First-principles data

Within PBEsol ΔSCF on r2SCAN+rVV10 geometries, a surface Ge atom (bonded to 3 Ge, and to Ta of the adsorbate; 0.2 Å below the adsorbate-free surface's top heavy atom) beside reacted Ta(NMe2)5 (split into C8H24N4Ta (on Ge) and C2H6N (on Ge)) on clean Ge(100)-p(2×2) surface with asymmetric dimers (coverage 0.78 × 10¹⁴ cm⁻²) (remark: its lab check passed, but had no case like this; a 3p hole stands in for the 3d one; other products may be lower) is found to have a Ge 3d5/2 core-level binding energy (CLBE, from the surface's pre-adsorption vacuum level, aligned to one measured peak) of 33.62 eV and a ΔBE(Ge 3d5/2) vs. the substrate peak of -0.21 eV.